Calculated properties

PBE0-D3(BJ) run on gaseous W(tBu)Cl5 finished: W-C distance (centre to ligand) = 2.220 Å, shortest W-Cl distance (centre to ligand) = 2.264 Å, longest W-Cl distance (centre to ligand) = 2.351 Å, intrinsic atomic orbital charge on the central W = 1.34 e, Bader charge on the central W = 2.42 e
scalar-relativistic CCSD(T) run on isolated neutral I–Ta atom pair, lowest electronic state found, head-on collision, by centre-of-mass energy (remark: not checked against measurements) finished: distance of closest approach (at 1000 eV) = 0.747 Å
r2SCAN + transition-state theory with r2SCAN vibrations run on surface V_Si on ZrSi(111) (CrB prototype, Si/Zr termination), ideal cut, lowest-energy termination (remark: this method missed its lab check on pure metals' adatoms; uses lower magnetic states in which it wasn't relaxed) finished: log10 of the defect's own diffusion coefficient in cm²/s at 300 °C (across [1-10]) = -30.3, log10 of the surface mass-transport diffusivity δD in cm³/s at 100 °C (across [1-10], stoichiometric crystal) = -83.0, log10 of the surface mass-transport diffusivity δD in cm³/s at 300 °C (across [1-10], stoichiometric crystal) = -56.9, log10 of the surface mass-transport diffusivity δD in cm³/s at 400 °C (across [1-10], stoichiometric crystal) = -49.7
r²SCAN run on the Σ3 (110)/(114)[1-10] asymmetric tilt grain boundary in rock-salt HfN (remark: not checked against measurements; a lower structure may exist) finished: grain boundary energy = 0.827 J/m², excess volume per area = 0.50 Å
harmonic transition-state theory on r2SCAN+rVV10//rev-vdW-DF2 run on the reaction Al(CH3CH(CH2)CH3)(N(CH3)2)* → Al(CH3CH(CH2)CH3)* + N(CH3)2* on Al-terminated γ-TiAl(110) (remark: the same calculation in rev-vdW-DF2 missed its lab check on barriers; the slab's lower magnetic state isn't used) finished: log10 of the forward rate constant in s⁻¹ (200 °C) = 4.6, log10 of the forward rate constant in s⁻¹ (300 °C) = 6.1, log10 of the forward rate constant in s⁻¹ (400 °C) = 7.2, log10 of the backward rate constant in s⁻¹ (300 °C, per site at unit coverages) = 8.1
r2SCAN with semicore states run on amorphous InGaZnO_x (In/Ga/Zn molar ratio 10/1/1), O atom (bonded to 3 In and 1 Ga at 1.97 to 2.20 Å), defect-free, quenched sample 3 (remark: such values missed their lab check; a learned potential made the glass; the sign means little, as η is near 1) finished: quadrupole coupling C_Q of ¹⁷O = -1.49 MHz
r2SCAN+rVV10 run on clean (111) surface of iridium, C atom (in CO; bonded to O, and to Ir of the surface; one of 2 alike) of reacted CoCp(CO)2 (split into C5H5Co (on Ir) and 2 × CO (on Ir)), coverage 0.98 per nm² (remark: other products may be lower) finished: bond length C-O = 1.15 Å, bond length C-Ir (to the surface) = 1.83 Å, height above the adsorbate-free surface's top heavy atom = 2.0 Å
r²SCAN run on monoclinic hafnium(IV) oxide, silicon–oxygen complex (Si_Hf–O_i), charge 0, at a 4-fold site of O, C1 symmetry, atom: the defect's Si, with 5 O as neighbours finished: single-atom (Einstein) wavenumber (stiffest axis, with all other atoms held) = 570 cm-1, single-atom (Einstein) wavenumber (middle axis, with all other atoms held) = 530 cm-1, single-atom (Einstein) wavenumber (softest axis, with all other atoms held) = 478 cm-1
PBEsol ΔSCF on r2SCAN+rVV10 geometries run on Ru(0001), with a full layer of H in fcc hollows, N atom (in C11H24N3Zr, which has no bond to the surface; bonded to H, 2 C and Zr) of reacted ZrCp(NMe2)3 (turned into C11H24N3Zr (with H from the slab, with no bond to the surface)), coverage 0.99 per nm² (remark: not checked against measurements; other products may be lower; the hole is probably overscreened in this small cell; a charge-transfer final state, so the main line may lie higher) finished: core-level N 1s binding-energy shift (relative to N bonded to 2 C and Zr in gaseous ZrCp(NMe2)3, after adding the adsorbate-free surface's work function) = 2.57 eV
r²SCAN run on reduced-density amorphous InGaZnO4 (ρ = 5.53 g cm⁻³), In atom (bonded to 5 O; 3.84 Å from the defect) at an O vacancy (charge +2; the missing O was bonded to 3 In; nearest metals In at 2.3 Å, In at 2.4 Å, In at 3.0 Å, Ga at 3.5 Å and In at 3.6 Å) (remark: such values missed their lab check, which had only other elements; a learned potential made the glass; includes a lasting rearrangement of the glass) finished: quadrupole coupling C_Q of ¹¹⁵In = 175 MHz, field-gradient asymmetry η = 0.81
HSE06 (partly with r2SCAN force constants) + T-matrix and Boltzmann transport run on zinc-blende GaAs (F-43m), B on As's site, charge -2, no free-carrier scattering, 1e20 defects/cm³, 300 K, relaxation-time approximation (remark: the same calculation in r2SCAN missed its lab check on dopants that give free carriers; the defect's scattering is probably a little low) finished: phonon frequency (below which 50% of the heat is carried) = 1.5 THz, phonon mean free path (below which 50% of the heat is carried) = 310 nm
ωB97X-D3(BJ) run on gaseous Rh(NH3)⁻, triplet, anion of: amminerhodium (remark: more diffuse functions might bind the anion more; the ion is at best metastable) finished: Rh-N distance = 2.248 Å
rev-vdW-DF2//r2SCAN+rVV10 run on bare molybdenum(110), reaction [C4H7O]* + HfCl4 → Cl* + [C4H7O]HfCl3* at a full inhibitor layer of butanal (bound by butanal → C4H7O* + ½ H2; 5.9 per nm²), 1.54 nm² cell (remark: not checked against measurements; a higher saddle may lie on the way; an unconfirmed saddle) finished: transition-state energy (relative to the separated reactants) = 1.48 eV, activation barrier (from the adsorbed state) = 1.91 eV
r2SCAN+rVV10 run on enolic acetylacetone molecule adsorbed on a clean GaN(10-10) slab, coverage 1.01 per nm², intact (remark: at best metastable, as a reacted form is lower in r2SCAN+rVV10) finished: net Bader charge on the adsorbate = -0.27 e, vacuum level shift on adsorption = -0.40 eV
transition-state theory with Eckart tunneling on r2SCAN-D4//ωB97X-D3(BJ) run on gas-phase abstraction Co(acac)2 + H → Co(CH3C(O)CHC(CH2)O)(acac) + H2, acac: acetylacetonate (remark: not checked against measurements) finished: log10 of the rate constant in cm³ molecule⁻¹ s⁻¹ (100 °C, high-pressure limit) = -10.5, log10 of the rate constant in cm³ molecule⁻¹ s⁻¹ (200 °C, high-pressure limit) = -10.5, log10 of the rate constant in cm³ molecule⁻¹ s⁻¹ (300 °C, high-pressure limit) = -10.4, log10 of the rate constant in cm³ molecule⁻¹ s⁻¹ (400 °C, high-pressure limit) = -10.3
DD-PBE0 on HSE06 geometries run on quartz (silicon(IV) oxide) (No. 154), chromium atom occupying a silicon lattice site, charge -1, spin 3/2, about C2 symmetry, nucleus: Si with 4 O at 1.57 to 1.63 Å, 3.2 Å from the atom with the most spin, mean of 2 alike (remark: the isotropic part lacks core polarization) finished: isotropic ²⁹Si hyperfine coupling a = -7.39 MHz, axial ²⁹Si hyperfine coupling b (A∥ = a + 2b) = -0.73 MHz
HSE06 (partly with r2SCAN force constants) + T-matrix and Boltzmann transport run on aluminium antimonide (AlSb) (No. 216), magnesium atom occupying an aluminum lattice site, charge -1, no free-carrier scattering, 1e20 defects/cm³ (remark: the same calculation in r2SCAN missed its lab check on dopants that give free carriers; the defect's scattering is probably a little low) finished: mean phonon-defect scattering rate (0.5 THz) = 0.028 ns⁻¹, mean phonon-defect scattering rate (1 THz) = 0.64 ns⁻¹, mean phonon-defect scattering rate (1.5 THz) = 15 ns⁻¹, mean phonon-defect scattering rate (2 THz) = 58 ns⁻¹, mean phonon-defect scattering rate (3 THz) = 30 ns⁻¹
ωB97M-V//ωB97X-D3(BJ) run on gas-phase dissociation tBu-amd⁻ → (CH3)2CNC(CH3)NC(CH3)3⁻ + CH3, parent molecule: the neutral radical of the N,N'-di-tert-butylacetamidinato ligand (remark: not checked against measurements) finished: dissociation energy at 0 K = 2.97 eV
PBEsol ΔSCF on HSE06 geometries run on coherent epitaxial film of Al0.25Ga0.75N on the (0001) surface of GaN, Ga atom (bonded to 4 N at 1.93 to 1.95 Å; 2.4 Å from the defect's centre; 6.1 Å into the GaN from the interface at the Ga face (0001) of GaN) at interstitial H (charge +1; 5.4 Å into the GaN from the interface at the N face (000-1) of GaN) in a stack (remark: atoms' shifts narrowly missed their lab check; one small model of the interface; the alloy is an ordered stand-in) finished: core-level Ga 2p binding-energy shift (relative to the mean line inside the GaN without the defect) = 0.37 eV, initial-state part of the Ga 2p shift (relative to the mean line inside the GaN without the defect) = 0.35 eV, final-state (screening) part of the Ga 2p shift (relative to the mean line inside the GaN without the defect) = 0.02 eV
r2SCAN-D4/SMD//B3LYP-D4 run on aqueous SiH2F-H + H2O reaction (Si-H cleavage), 3 further explicit waters, in pure water, associative path (remark: this method missed its lab check) finished: Gibbs energy barrier at 25 °C (largest rise from the reactants or any minimum reached first) = 51.7 kJ/mol, log10 of the Eyring rate per bond in s⁻¹ (25 °C, in pure water) = 3.7
ωB97M-V//r2SCAN+rVV10 run on H2 on hydroxyl-covered wurtzite ZnO (10-10) with μ1-OH, bridging OH and H2O densities of 3.0, 3.0 and 3.0 nm⁻², respectively, coverage 0.75 per nm², intact (remark: not checked against measurements) finished: adsorption energy (negative if bound) = -0.10 eV
r2SCAN-D4//PBE0-D3(BJ) run on gas-phase reaction CuCl(N2) → CuCl + N2 (remark: this method missed its lab check) finished: bond dissociation enthalpy at 298 K = 144.3 kJ/mol
r2SCAN molecular dynamics run on initially clean TiN(100) with 5.6 Cl atoms added per nm², recoil ejection of Cl from the surface, kick along the outward normal to the Cl atom, which has 1 Cl-Ti bond to the surface and is outermost, 0.71 nm² cell at 0 K, one trajectory after a recoil of 4.23 eV finished: gain in potential energy (at 12.9 fs) = 1.00 eV, gain in potential energy (at 24.48 fs) = 1.94 eV, gain in potential energy (at 40.99 fs) = 2.82 eV, gain in potential energy (at 60.64 fs) = 3.23 eV, gain in potential energy (at 88.71 fs) = 3.09 eV
r2SCAN+rVV10 on rescaled rev-vdW-DF2 geometries run on O at a subsurface interstitial site of the Co/Si-terminated CoSi(100) surface, 1.3 O atoms/nm², most stable site up to 2.15 Å deep (remark: the same calculation in rev-vdW-DF2 missed its lab check on pure metals; the slab may have a lower magnetic state) finished: energy relative to O on the surface = 2.94 eV
r²SCAN run on amorphous In-Zn oxide (In:Zn = 5:1), O atom (bonded to 3 In; 3.08 Å from the defect) at interstitial H (charge -1; as H on metal; nearest metals In at 1.9 Å, In at 2.3 Å, Zn at 2.6 Å, Zn at 2.9 Å and In at 3.2 Å) (remark: not checked against measurements; a learned potential made the glass; usually not the lowest form at this charge; without the cell's charged background, about 0.2 eV higher per unit of positive charge; with the core hole its sign may differ) finished: initial-state O 1s binding-energy shift (relative to its element's mean in the defect-free film) = 0.02 eV, initial-state O 1s binding-energy shift (relative to the same atom without the defect) = 0.05 eV
scalar-relativistic LDA run on isolated neutral Mo–Ir atom pair, lowest electronic state found, head-on collision, by centre-of-mass energy (remark: not checked against measurements; lacks spin-orbit coupling, which matters here) finished: distance of closest approach (at 1 eV) = 1.637 Å, distance of closest approach (at 3 eV) = 1.601 Å, distance of closest approach (at 10 eV) = 1.510 Å, distance of closest approach (at 30 eV) = 1.368 Å, distance of closest approach (at 100 eV) = 1.161 Å
r²SCAN run on scandium digermanide (ScGe2) (No. 63) (remark: not checked against measurements) finished: Fermi surface area summed over both spins = 23.8 Å⁻², mean Fermi velocity = 8.22 ×10⁵ m/s, density of states at the Fermi level = 0.366 states/(eV atom)
PBEsol on HSE06 geometries run on h-BN (P63/mmc), interstitial H next to interstitial H, at the measured lattice, charge +1, spin 1/2, about Cs symmetry, nucleus: B with 3 N at 1.44 to 1.45 Å, 3.03 Å from the atom with the most spin, mean of 2 alike (remark: this charge is never the stable one) finished: isotropic ¹¹B hyperfine coupling a = -4.26 MHz, axial ¹¹B hyperfine coupling b (A∥ = a + 2b) = 0.82 MHz, quadrupole coupling eQVzz/h of ¹¹B = 3.39 MHz, net spin on the atom (in its Voronoi cell) = 0.006 electrons
RPBE on r2SCAN geometries run on niobium subnitride (Nb2N) (No. 162), silicon atom occupying a nitrogen lattice site, the lowest of the inequivalent sites, rich limits set by the pure elements or spontaneous vacancies, ignoring other compounds (remark: not checked against measurements) finished: solution energy (Nb-rich, Si from bulk Si) = 1.49 eV, solution energy (N-rich, Si from bulk Si) = 3.93 eV
HSE06+rVV10 on r2SCAN+rVV10 geometries run on one Co atom on free-standing monolayer 1T-HfSe2 with one Se vacancy in the upper face (remark: not checked against measurements) finished: barrier to pass through the sheet from where it lands (from above) = 1.00 eV, barrier to pass through the sheet from where it lands (from below) = 0.86 eV
LAK on r2SCAN geometries run on amorphous InGaZnO_x (In/Ga/Zn molar ratio 4/2/3), O atom (bonded to 3 In and 1 Zn; 2.56 Å from the defect) at an O vacancy holding one H (charge -1; as H on metal; the missing O was bonded to 3 In and 1 Zn; nearest metals In at 1.9 Å, In at 2.2 Å, In at 2.2 Å, In at 2.4 Å and Zn at 2.9 Å) (remark: such values missed their lab check; a learned potential made the glass; it may ionize in a larger cell; metals trap two of the electrons, and in HSE06 such forms are almost never as stable as charge +1; the sign means little, as η is near 1) finished: quadrupole coupling C_Q of ¹⁷O = -2.88 MHz
transition-state theory on RPBE//r2SCAN+rVV10 run on α-phase Al2O3(0001) surface after hydroxylation, with an areal density of bridging OH of 15.3 nm⁻², reaction O-H* + O-BCl2* → (O)2BCl* + HCl (later ligand exchange; following O-H* + BCl3 → O-BCl2* + HCl; the grafted B is bonded to one O of the surface), 1.37 nm² cell (remark: r2SCAN+rVV10 missed its lab check on barriers) finished: log10 of the rate constant of crossing the barrier in s⁻¹ (100 °C) = 5.9, log10 of the rate constant of crossing the barrier in s⁻¹ (200 °C) = 7.2, log10 of the rate constant of crossing the barrier in s⁻¹ (300 °C) = 8.1, log10 of the rate constant of crossing the barrier in s⁻¹ (400 °C) = 8.8